| formula | space group | system | functional | remark | result |
|---|---|---|---|---|---|
| cubic ZrHf3N | #221 | neutral Hf vacancy defect, supercell size: 35 atoms | PBEsol | - | density of states N(E) averaged over approximately EF ± 0.4 eV 0.905 states/eV per atom |
| trigonal Ga3Sc9O2 | #164 | neutral Sc vacancy defect (13-fold site), supercell size: 28 atoms | PBEsol | - | density of states N(E) averaged over approximately EF ± 0.4 eV 0.785 states/eV per atom |
| tetragonal Ni2Rh5 | #139 | neutral Ni vacancy defect, supercell size: 35 atoms | r2SCAN+rVV10 | - | density of states N(E) averaged over approximately EF ± 0.4 eV 1.309 states/eV per atom; spin polarization ratio near the Fermi energy -14.16 %; M_tot per cell 13.79 Bohr magnetons; maximum site-projected spin moment 0.957 Bohr magnetons |
| IrIn2 | Fm-3m | neutral Ir interstitial, 24-atom cell | LAK | - | density of states N(E) averaged over approximately EF ± 0.4 eV 0.400 states/eV per atom |
| tetragonal Zn4Ba4N | #139 | - | PBEsol | - | density of states N(E) averaged over approximately EF ± 0.4 eV 0.702 states/eV per atom |
| hexagonal CuNiSrSi | #187 | - | SG4 | - | density of states N(E) averaged over approximately EF ± 0.4 eV 0.502 states/eV per atom |
| monoclinic NiPdFeMn | #8 | - | r2SCAN | doubtful | density of states N(E) averaged over approximately EF ± 0.4 eV 0.914 states/eV per atom; maximum site-projected spin moment 3.812 Bohr magnetons |
| orthorhombic NiPt3Y2Ge4 | #21 | - | optB88-vdW | - | density of states N(E) averaged over approximately EF ± 0.4 eV 0.577 states/eV per atom |